Calculated properties

Q: What does PBEsol give for Ti diffusion along the (11-23)[1-100] symmetric tilt grain boundary in hcp Ru (remark: the same calculation in r2SCAN missed its lab check)?
A: The segregation energy, E_seg, with respect to the most stable bulk site in Ru (negative for attraction) is -0.86 eV.

Task: estimate the PBEsol on rescaled r2SCAN geometries result for N at a vacancy trap on the B sublattice of HfB2 (hafnium diboride) (P6/mmm) (N coordination: 2 B, incl. E_f(V_B) vs. elemental B, N source: N2 gas) (remark: not checked against measurements).
Answer: solution energy without ZPE correction 3.42 eV and energy of dissolution (r2SCAN ZPVE included) 3.41 eV

Task: estimate the LAK on r2SCAN geometries result for a Ga atom (bonded to 4 O; 3.82 Å from the defect) at an O vacancy holding one H (charge +1; as H on metal; the missing O was bonded to 3 Ga; nearest metals Ga at 1.9 Å, Ga at 2.4 Å, Ga at 2.8 Å, Zn at 2.9 Å and Zn at 3.4 Å) in amorphous Ga-Zn-O with Ga:Zn = 1:1 (remark: such values missed their lab check; a learned potential made the glass).
Answer: gallium-71 quadrupolar coupling C_Q 23.9 MHz

Q: What does RPBE on r2SCAN geometries give for substitutional sodium on an titanium site in a-Ti35Al15N50 (arithmetic mean over sites) (remark: not checked against measurements; a learned potential made the glass; only 1 site gave a value; sites were chosen for an easy hop of the host's atom)?
A: The barrier to jump into a neighbouring Ti vacancy is 0.15 eV.

Q: What does ωB97X-D3(BJ) give for the gas-phase proton-transfer reaction Al(CH3)2I + HI → Al(CH3)I2 + CH4?
A: The R_Al–C (reacting bond in reactant 1) is 1.94 Å, the Al–C Mayer bond order in the first reactant (reacting bond) is 1.11, the Hirshfeld partial charge on the Al atom of the first reactant is 0.53 e, the bond distance d(H–I) (reactant 2, reacting bond) is 1.61 Å and the second-reactant Mayer bond order for the H–I bond that undergoes reaction is 0.99.

Task: estimate the DD-PBE0 result for amorphous indium tungsten oxide (In:W = 14:1 in atomic ratio) with interstitial hydrogen (remark: a learned potential made the glass; not checked against measurements; in r2SCAN it would probably ionise first at most sites).
Answer: site-to-site standard deviation of the lowest H hopping barrier, metal-to-metal hops, q = -1 0.37 eV

Q: What does r2SCAN on r2SCAN+rVV10 geometries give for the reaction Si-N + HCl → Si-Cl + H-N of one molecule with one Si-N bond in amorphous Si4O5N2 (at one 1.75 Å bond picked for a low transition state, with the attacked Si bonded to 2 O and 2 N, and the leaving N to 3 Si at angles of 115° and 129° to the bond) (remark: the same calculation in r2SCAN+rVV10 missed its lab check on reaction energies; a learned potential made the glass; the attacked bond doesn't fully break)?
A: The E(product) − E(empty glass) − E(free molecule) is 0.04 eV.

Task: estimate the r2SCAN ΔSCF on r2SCAN+rVV10 geometries result for a surface Y atom (bonded to 5 O, and to 2 O of the adsorbate; 1.4 Å below the adsorbate-free surface's top heavy atom) beside reacted acetylacetone (enol) (split into C5H7O2 (on Y) and H (on O)) on hydroxylated bixbyite Y2O3(111), with 3.1 bridging OH per nm² (coverage 0.52 per nm²) (remark: its lab check passed, but had no case like this; its calibration, in a metal, may not carry over; other products may be lower; less sure for a transition metal in a compound).
Answer: BE(Y 3d5/2) relative to E_vac of the surface prior to adsorption (single-line experimental calibration) 160.58 eV

Task: estimate the RPBE//rev-vdW-DF2 result for *CCCHCO → *CCHCC + *O over Ir(100) (remark: not checked against measurements).
Answer: surface reaction energy ΔE, each adsorbate in its own cell 0.51 eV

Task: estimate the LC-ωPBE-D3(BJ)/SMD//B3LYP-D4 with no outer waters result for the aqueous half-reaction [TeOF3(OH)2]⁻ + 2 H⁺ + 2 e⁻ ⇌ [TeF3(OH)2]⁻ + H2O (remark: the same calculation in ωB97M-V/SMD missed its lab check; the method's mean absolute error on like measurements is 0.44 V).
Answer: E°_red (vs. SHE) 1.14 V

Task: estimate the HSE06 (partly with r2SCAN force constants) + T-matrix and Boltzmann transport result for the point defect Sr_Si in beta-silicon nitride (defect charge -2, off-center Sr resembling an interstitial next to a vacancy, scattering by free carriers excluded, 1e20 defects per cm³, mean over crystal directions) (remark: the same calculation in r2SCAN missed its lab check on dopants that give free carriers; the defect's scattering is probably a little low; this method makes the pure crystal's conductivity far too high).
Answer: phonon thermal conductivity k_ph at room temperature for a Casimir length of 20 nm 15.2 W/(m·K), phonon thermal conductivity k_ph at room temperature for a Casimir length of 100 nm 26.2 W/(m·K) and phonon thermal conductivity k_ph at room temperature for a Casimir length of 1000 nm 40.0 W/(m·K)

Q: What does binary-encounter-Bethe (BEB) theory on G0W0 levels//ωB97X-D3(BJ) give for gaseous CoI3 (name: cobalt triiodide) (remark: not checked against measurements)?
A: The Maxwellian-averaged ionization rate coefficient at an electron temperature of 2 eV is 1e-15 m³/s, the Maxwellian-averaged ionization rate coefficient at an electron temperature of 3 eV is 7.2e-15 m³/s, the Maxwellian-averaged ionization rate coefficient at an electron temperature of 5 eV is 4e-14 m³/s and the Maxwellian-averaged ionization rate coefficient at an electron temperature of 10 eV is 1.7e-13 m³/s.

Task: estimate the HSE06 result for the point defect Ni_B in c-boron nitride (charge 0, spin 3/2, about Td symmetry, nucleus: Ni with 4 N at 1.79 Å, part of the defect and with the most spin).
Answer: local spin population from Voronoi analysis 1.835 electrons, site-projected net spin of s character (PAW sphere) -0.001 electrons, p-orbital spin population in the atom's PAW sphere 0.120 electrons and atomic d spin population ρ_d (PAW sphere) 1.623 electrons

Task: estimate the B3LYP-D4/C-PCM result for TS1 for Al–N cleavage by H3PO4 in the AlN cluster model AlCl2(H2O)-NHAl(OH)2(H2O) in aqueous solution (3 further explicit waters, etchant at 1 mol/L, a path on which the metal first binds the new group; at this point: Al-O forms).
Answer: internuclear distance of the scissile Al–N bond to the leaving group 1.893 Å, abs(ν_imag) 97 1/cm, interatomic distance r(Al-O) for the developing bond 2.598 Å and ∠(incoming group···central atom–leaving group) 78 °

Task: estimate the RPBE on r2SCAN geometries result for Ir migration by the vacancy mechanism in ZrN (Fm-3m) (on N's site, paired with a vacancy of N) (remark: not checked against measurements; activation energies built on it missed their lab check).
Answer: migration energy for three-dimensional diffusion 3.09 eV and E_saddle,max (solute hops) − E_min (solute–vacancy pair) 2.44 eV

Q: What does r2SCAN give for a Si dangling bond (backed by two Si and one O) near the interface of HfSiO4 on Si(001) (0.7 Å into the Si from interface 1, the upper (001) face of Si against HfSiO4, total charge +1, reaction: Si-H + H in a bond of the channel → bare Si + H2) (remark: one path at one site in one model; the same calculation in HSE06 missed its lab check)?
A: The energy of the transition state relative to the final state is 0.65 eV.

Q: What does r2SCAN give for an O atom (bonded to 1 In and 3 Zn at 1.95 to 2.09 Å) in amorphous In-Zn-O with In:Zn = 1:2 (pristine, quenched model 4) (remark: such values missed their lab check; a learned potential made the glass)?
A: The ¹⁷O QCC (C_Q) is 1.00 MHz and the η_Q is 0.29.

Q: What does PBEsol on HSE06 geometries give for the O_N–Zr_Al pair in AlN (aluminum nitride) (charge -1, spin 1/2, about Cs symmetry, nucleus: Al with 3 N at 1.93 to 1.96 Å, 2.7 Å from the atom with the most spin) (remark: the isotropic part lacks core polarization)?
A: The ²⁷Al isotropic hyperfine coupling constant is -45.0 MHz and the ²⁷Al dipolar hyperfine coupling b (A_∥ = a_iso + 2b) is -4.14 MHz.

Q: What does PBEsol give for Co5 cluster adsorbed on clean RuAl(110) (no chemical reaction with the support) (remark: the same calculation in r2SCAN+rVV10 missed its lab check)?
A: The relative energy of the upright or heaped isomer with respect to the flat-lying isomer is 0.74 eV.

Q: What does r2SCAN-D4/SMD//B3LYP-D4 give for Al-Sb bond breaking by HF(aq) in AlSb modeled as an AlCl2(H2O)-SbH2 cluster (3 additional explicit water molecules, 1 M etchant, pathway in which the metal first binds the incoming group) (remark: this method missed its lab check; includes the metal's uptake of water; the metal may hold too few waters)?
A: The Gibbs free energy of the reactant complex relative to the separated reactants at 25 °C is -3.9 kJ/mol, the ΔG at 25 °C from the separated reactants to the first transition state (Al–F bond formation with hydrogen transfer) is 18.0 kJ/mol, the ΔG of the intermediate vs. separated reactants (bond intact, new ligand other than H2O on the metal, 25 °C) is -32.4 kJ/mol, the ΔG(separated reactants → TS2) for Al–Sb bond cleavage with 2 transfers of H at 25 °C is 6.0 kJ/mol and the product-complex free energy at 25 °C, referenced to the free reactants is -110.6 kJ/mol.

Task: estimate the LDA result for a bilayer of MoSiGeN4 (N-Si-N-Mo-N-Ge-N from the bottom) on MoSiGeN4 (N-Ge-N-Mo-N-Si-N from the bottom) in AbBcBbA AcCbCcA stacking (stacking notation starts at the bottom, capitals mark anions) (remark: not checked against measurements).
Answer: energy relative to the AbBcBbA BaAcAaB stacking 73.37 meV per unit cell and van der Waals gap (distance between facing atomic planes) 3.637 Å

Q: What does r2SCAN give for an In atom (bonded to 6 O at 2.14 to 2.44 Å) in amorphous oxide with a metal composition of In:Ga:Zn = 1:4:1 (pristine, quenched model 3) (remark: such values missed their lab check, which had only other elements; a learned potential made the glass)?
A: The C_Q(¹¹⁵In) is 158 MHz and the η_Q is 0.52.

Q: What does r2SCAN molecular dynamics give for the recoil ejection of H from the surface of hydroxylated monoclinic ZrO2(001), with 7.5 bridging OH per nm² (kick along the outward normal to the H atom, which has 1 H-O bond to the surface and is outermost, 1.07 nm² cell at 0 K, one trajectory after a recoil of 6.695 eV)?
A: The kinetic energy of H along the surface normal at t = 1.56 fs is 5.07 eV, the kinetic energy of H along the surface normal at t = 3.48 fs is 2.47 eV, the kinetic energy of H along the surface normal at t = 6.55 fs is 0.79 eV, the kinetic energy of H along the surface normal at t = 11.37 fs is 0.50 eV and the kinetic energy of H along the surface normal at t = 16.3 fs is 0.47 eV.

Q: What does RPBE//rev-vdW-DF2 give for bond scission in SiH3N(CH3)2* yielding SiH2N(CH3)2* + H* on Si-terminated Mo3Si(110) after adsorption of an additional 8.9 Si atoms nm⁻² (slab area 1.35 × 10⁻¹⁴ cm² per cell) (remark: the reactant is unbound in this method, so this means little)?
A: The transition-state energy relative to the adsorbed reactant is 0.34 eV.